Computed values

According to r2SCAN+rVV10, wurtzite AlN doped with 33.3% Gd on the cation sites (fully relaxed, single Al$_{32}$Gd$_{16}$N$_{48}$ SQS) has an average Born effective charge of Al perpendicular to the c axis of 2.64 e, an average Born effective charge of Al along the c axis of 2.74 e, an average Born effective charge of Gd perpendicular to the c axis of 3.21 e, an average Born effective charge of Gd along the c axis of 3.37 e, an average Born effective charge of N perpendicular to the c axis of -2.83 e and an average Born effective charge of N along the c axis of -2.95 e.
According to r2SCAN+rVV10, wurtzite AlN doped with 50% Sc on the cation sites ((0001) film, +2% biaxial strain, one Al$_{24}$Sc$_{24}$N$_{48}$ SQS) has an average Born effective charge of Al perpendicular to the c axis of 2.69 e, an average Born effective charge of Al along the c axis of 3.04 e, an average Born effective charge of Sc perpendicular to the c axis of 3.06 e, an average Born effective charge of Sc along the c axis of 3.52 e, an average Born effective charge of N perpendicular to the c axis of -2.87 e and an average Born effective charge of N along the c axis of -3.28 e.